Calculated properties

Crystal & Symmetry & System & experimental value & Functional & Remark & Result \\
\hline
tantalum molybdenum rhenium sulfide (TaMo3ReS10) & #8 & - & - & PET-MAD-S 1.6+D3(BJ) (machine-learned potential) & - & minimum optical phonon frequency ω_min at the Γ point (imaginary modes negative) 57.31 cm⁻¹ \\
niobium cobalt germanide (NbCoGe) & #216 & (110) facet, 10.0 Å thin film & - & GGA-PBEsol & doubtful: the gap is so narrow that the bands may be crossed or inverted & theoretical bandgap energy 0.02 eV \\
PtNi3CuAl3 & P4mm & Fe substituting for Pt, 1 in 4 & - & GGA-PBEsol & - & substitution energy E_sub 1.46 eV \\
Ti5Sb & Cmmm & (010) surface, 13.0 Å film & - & HSE & - & DOS within ~0.2 eV of EF 0.941 states/eV per atom \\
Zr4Ti4CuAg3 & Cm & - & - & PET-OMat-S (machine-learned potential) & - & volume 19.0 Å3/atom \\
calcium cobalt silicide (CaCoSi) & #129 & Rh at the Co position, 1/8 substitution & - & mBEEF & doubtful: it includes the strain energy of another functional's geometry & substitution energy E_sub -1.05 eV \\
sodium gadolinium selenide (NaGdSe2) & #166 & (11-20) facet, 8.3 Å thin film & - & GGA-PBEsol & - & ionization potential 4.80 eV \\
intermetallic MgZr2Rh & #99 & (110) facet, 6.8 Å thin film & - & PET-OMAD-S (machine-learned potential) & - & specific surface energy 1.53 J/m^2 \\
Rb4NiO4 & C2/m & (010) surface, 12.7 Å film & - & GGA-PBEsol & - & vacuum work function 3.46 eV \\
Al5GaAs2Sb4 & #156 & neutral Ga vacancy, 48-atom simulation cell & - & r²SCAN & doubtful: the moment doesn't fit the electron count, so bands are partly filled on this k-mesh & total spin magnetic moment of the cell 0.778 Bohr magnetons; largest on-site spin moment 0.169 Bohr magnetons \\
NiAs-type TiS & - & Co at the Ti position, 1/18 substitution & - & PET-OMat-S (machine-learned potential) & - & substitution energy E_sub 2.67 eV \\
lithium chromium selenide (LiCrSe2) & #166 & - & - & PBEsol+U+SOC & - & theoretical bandgap energy 0.35 eV \\
ordered In0.25Al0.75P0.75As0.25 & #160 & neutral P vacancy (next to 1 Al and 3 In), 32-atom host supercell, chemical potentials taken from the elemental phases & - & GGA-PBEsol & doubtful & defect formation energy 2.37 eV \\
zirconium niobium nitride (ZrNb2N3) & #187 & neutral N vacancy (site 1 of 3), 48-atom host supercell, chemical potentials taken from the elemental phases & - & r²SCAN & - & defect formation energy 3.42 eV \\
VNi5 & Cmmm & (100) surface, 3.5 Å film & - & PET-OMat-S (machine-learned potential) & - & specific surface energy 2.49 J/m^2 \\
platinum sulfide (PtS2) & #227 & - & PtS2 (P-3m1): density = 7.66 g/cm³ (298 K) & r²SCAN & - & lattice parameter along the a axis 10.00 angstrom; volumetric mass density 6.887 g/cc; average nearest-neighbor distance 2.391 angstrom; minimum atomic pair distance r_min 2.391 angstrom \\
HgB2SnO6 & #148 & - & - & HSE & - & theoretical maximum gap around the Fermi energy 3.503 eV; theoretical HOMO-LUMO energy gap ΔEHL 3.503 eV \\
intermetallic La8PtAu2 & - & (110) surface slab, thickness ≈ 10 Å, indices referred to the ordered cell & - & HSE & - & theoretical bandgap energy 0.00 eV \\
Ta2NbVS10 & Pm & - & - & r²SCAN+D3(BJ)+SOC & - & volume 26.9 Å3/atom \\
barium indium oxide (Ba4InO) & #88 & (001) facet, 13.5 Å thin film & - & HSE & - & DOS within ~0.2 eV of EF 0.872 states/eV per atom \\
intermetallic Ti2TaNi2Al5 & #127 & neutral Al vacancy (next to 4 Al, 4 Ni and 4 Ti), 40-atom simulation cell & - & r²SCAN+rVV10 & - & DOS within ~0.4 eV of EF 0.570 states/eV per atom \\
intermetallic Ca3Pd2Ag & #123 & - & - & HISS & - & DOS within ~0.4 eV of EF 0.321 states/eV per atom \\
ordered Mo1.5W0.5Sb3 & #8 & - & - & SOGGA & - & DOS within ~0.4 eV of EF 0.485 states/eV per atom; E_mix (ref. Mo2Sb3 and W2Sb3, both C2/m) 0.389 meV/atom \\
intermetallic Co3Zn & #187 & (11-20) facet, 5.0 Å thin film & - & r²SCAN+rVV10 & - & vacuum work function 4.51 eV \\
CdCu2GeSe4 & #7 & - & - & HSE & - & theoretical HOMO-LUMO energy gap ΔEHL 0.914 eV \\
Mn7FeAl8 & Fd-3m & far pair & - & PBEsol+DMFT & - & maximum dynamically screened moment of a d shell in the paramagnetic state 2.381 Bohr magnetons; maximum short-time (τ = 0) d-shell moment 2.812 Bohr magnetons \\
Hg2Zn3Se2Te3 & R3m & (11-20) surface, 4.3 Å film & - & DFT-LDA & - & theoretical minimum vertical band gap 1.786 eV \\
β-Y2Si2O7 & C2/m & Rh substituting for Si, 1 in 6 & - & DFT-LDA & - & theoretical HOMO-LUMO energy gap ΔEHL 0.462 eV \\
Ag3SI & #146 & Te at the I position, 1/9 substitution & undoped Ag3SI (β, Pm-3m): optical gap = 1.11 eV (298 K, annealed, photoacoustic spectroscopy) & HSE & - & theoretical maximum gap around the Fermi energy 0.945 eV; total spin magnetic moment of the cell 1 Bohr magnetons; largest on-site spin moment 0.292 Bohr magnetons \\
Cu2Sr2SSeF2 & #99 & - & - & HSE & - & theoretical maximum gap around the Fermi energy 2.670 eV; theoretical HOMO-LUMO energy gap ΔEHL 2.670 eV \\
ruthenium copper oxide (RuCu2O5) & #12 & neutral Cu vacancy (5-fold site), 32-atom host supercell, chemical potentials taken from the elemental phases & - & HSE & doubtful: it includes the strain energy of another functional's geometry & defect formation energy 1.57 eV \\
Cd2MgSeTe2 & #1 & S at the Se position (next to 2 Cd and 2 Mg), 1/6 substitution & - & HSE & doubtful: it includes the strain energy of another functional's geometry & substitution energy E_sub 0.02 eV \\